hafnium ditelluride (No. 12) | DFT-LDA | D(E) averaged from about 0.4 eV below to about 0.4 eV above E$_F$ 0.285 states/eV per atom
Cs$_2$SnGeBrCl$_5$ (No. 47) | GGA-PBEsol | ΔH$_f$ -1.41 eV atom⁻¹
magnesium chromite (No. 141), neutral chromium-site vacancy (V$_{Cr}$), 28-atom simulation cell, with respect to the elemental phases | GGA-PBE | E$_f$ 4.24 eV
magnesium titanate (No. 2), neutral oxygen-site vacancy (V$_{O}$) (site 2 of 3), simulation box of 30 atoms | B3LYP | computed max. energy gap near E$_F$ 3.481 eV | computed ε(lowest unoccupied) − ε(highest occupied) 1.931 eV; vs experiment: undoped MgTiO3 (R-3): band gap 3.7 eV (298 K)
WSeTe (P-3m1) | HSE06@PBE | computed electronic band gap 1.07 eV
Ba$_2$Sn$_5$Ge (No. 38) | DFT-LDA | mass density 6.835 g/cc | mean nearest-neighbour distance 3.091 Å | lattice parameter a 5.259 Å | unit-cell edge length b 6.994 Å | unit cell dimension c 12.43 Å | avg. distance from Sn to its 10 NNs 3.281 Å
BiSc$_2$SbSe$_2$Te$_4$ (No. 6) | GGA-PBE | volume 32.5 Å3/atom
InGa2AlO6 (R3) | GGA-PBEsol | bulk modulus B$_0$ 205 GPa
HfN (Fm-3m), Ti substituting for Hf, 1 in 16 | DFT-LDA | D(E) averaged from about 0.4 eV below to about 0.4 eV above E$_F$ 0.284 states/eV per atom
CoAgCu (110) (No. 107), 3.7 Å thin film | DFT-LDA | D(E) averaged from about 0.2 eV below to about 0.2 eV above E$_F$ 0.729 states/eV per atom | spin polarization near E$_F$ -56.86 % | largest on-site spin moment 1.729 μB
HfSiC$_2$ (No. 160), substitutional lanthanum impurity at the hafnium site (La$_{Hf}$), 1/7 substitution | HSE06@PBE | computed max. energy gap near E$_F$ 1.196 eV | computed ε(lowest unoccupied) − ε(highest occupied) 1.196 eV | total magnetic moment per cell 1 μB | largest on-site spin moment 0.215 μB
CoNi$_3$Si$_8$ (No. 47), substitutional manganese impurity at the nickel site (Mn$_{Ni}$) (site 2 of 2), 1/6 substitution | GGA-PBEsol | ΔE$_{sub}$ 0.34 eV
Hf$_3$NbC$_4$ (No. 166), neutral hafnium-site vacancy (V$_{Hf}$) (site 2 of 2), simulation box of 32 atoms | r2SCAN+rVV10 | D(E) averaged from about 0.4 eV below to about 0.4 eV above E$_F$ 0.270 states/eV per atom
yttrium oxychloride (101) (No. 129), 6.6 Å thin film | DFT-LDA | surface energy 1.05 J/m^2
ilmenite nickel titanate (10$\bar{1}$1) (No. 148), 8.4 Å thin film | HSE03 | E$_{vac}$ − E$_{CBM}$ 3.69 eV
CaSi$_4$ (No. 69) | MACE-MPA-0 (machine-learned potential) (remark: doubtful) | Debye temperature from elastic constants 343.6 K
cubic perovskite CsCdF3 (Pm-3m) | GGA-PBE | mean clamped-ion dielectric constant 2.592 | directionally averaged long-wavelength refractive index 1.610 | n$_e$ − n$_o$ 0.000
In$_2$AlGaS$_6$ (No. 146), substitutional lead impurity at the indium site (Pb$_{In}$) (site 1 of 2), 1/6 substitution | GGA-PBEsol | ΔE$_{sub}$ 1.28 eV
In$_2$TeSe (No. 156) | HSE06@PBE | computed electronic band gap 0.72 eV
MnP-type nickel monosilicide (010), 6.8 Å thin film | CHGNet 0.3.0 (machine-learned potential) | surface energy 1.33 J/m^2
AlPb2NbO6 (Pmm2) | GGA-PBEsol | computed max. energy gap near E$_F$ 1.562 eV | computed ε(lowest unoccupied) − ε(highest occupied) 1.562 eV
scheelite-type BaWO4 (I41/a), (001) surface, 6.5 Å film | PW91 | computed minimum direct energy gap 4.556 eV
B2 iron monoaluminide (110), 10.1 Å thin film | PET-OMat-S (machine-learned potential) | surface energy 1.86 J/m^2
Mg$_4$Ta$_2$Se$_9$ (No. 165), neutral interstitial oxygen atom (O$_{i}$), 30-atom simulation cell, with respect to the elemental phases | SevenNet-l3i5+D3(BJ) (machine-learned potential) | E$_f$ -2.01 eV